DFT results

| compound | symmetry | functional | result |
|---|---|---|---|
| Bi2STeI2 | P3m1 | rVV10 | C13 14.55 GPa; C33 30.34 GPa; C44 9.52 GPa; VRH Poisson's ratio 0.297 |
| MgHf2Zr | P4mm | GGA-PBEsol | C13 63.08 GPa; C33 91.56 GPa; C44 61.45 GPa; isotropically averaged Drude plasma energy 3.996 eV; basal-plane Drude plasma energy ħω_p 4.168 eV; free-carrier plasma energy in the c direction 3.627 eV |
| tetragonal Cr2Sn | I4/mmm, no. 139 | r²SCAN | C13 139.7 GPa; C33 289.8 GPa; C44 94.91 GPa; VRH Poisson's ratio 0.288; longitudinal wave speed c_L in a polycrystal 6.003 km/s; polycrystalline transverse sound velocity 3.274 km/s |
| trigonal BaSrAl4O8 | P-31m, no. 162 | GGA-PBEsol | C13 55.95 GPa; C33 151.2 GPa; C44 46.97 GPa; VRH Poisson's ratio 0.290; longitudinal wave speed c_L in a polycrystal 6.463 km/s; polycrystalline transverse sound velocity 3.513 km/s |
| Ba2GeI6 | R-3m | rVV10 | C13 10.89 GPa; C33 20.45 GPa; C44 6.96 GPa; VRH Poisson's ratio 0.311 |
| hexagonal BaHgSn | P-6m2, no. 187 | HSE | C13 13.92 GPa; C33 51.25 GPa; C44 17.10 GPa; VRH Poisson's ratio 0.234; longitudinal wave speed c_L in a polycrystal 2.969 km/s; polycrystalline transverse sound velocity 1.750 km/s |
| rhombohedral Rb4HgP2 | R-3m, no. 166 | GAM | C13 6.92 GPa; C33 34.93 GPa; C44 5.04 GPa; VRH Poisson's ratio 0.291; longitudinal wave speed c_L in a polycrystal 2.627 km/s; polycrystalline transverse sound velocity 1.426 km/s |
| tetragonal Ti3AuRh2 | P4/mmm, no. 123 | GGA-PBEsol | C13 165.1 GPa; C33 250.4 GPa; C44 59.09 GPa; maximum site-projected spin moment 0.100 Bohr magnetons; VRH Poisson's ratio 0.374; longitudinal wave speed c_L in a polycrystal 5.047 km/s |
| Al5P2AsBi2 | I-4m2 | HISS | C13 51.65 GPa; C33 106.7 GPa; C44 49.68 GPa; VRH Poisson's ratio 0.260; longitudinal wave speed c_L in a polycrystal 5.210 km/s; polycrystalline transverse sound velocity 2.969 km/s |
| CaPtAu2 | P4/mmm | optPBE-vdW | C13 88.32 GPa; C33 133.8 GPa; C44 42.56 GPa; isotropically averaged Drude plasma energy 4.862 eV; basal-plane Drude plasma energy ħω_p 5.151 eV; free-carrier plasma energy in the c direction 4.228 eV |
| tetragonal La2AgCu | P4/mmm, no. 123 | GGA-PBEsol | C13 50.43 GPa; C33 62.06 GPa; C44 25.41 GPa; isotropically averaged Drude plasma energy 4.615 eV; basal-plane Drude plasma energy ħω_p 4.776 eV; free-carrier plasma energy in the c direction 4.276 eV |
| tetragonal RuRhAu2 | I-4m2, no. 119 | DFT-LDA | C13 213.7 GPa; C33 336.0 GPa; C44 83.69 GPa; VRH Poisson's ratio 0.373; longitudinal wave speed c_L in a polycrystal 4.551 km/s; polycrystalline transverse sound velocity 2.045 km/s |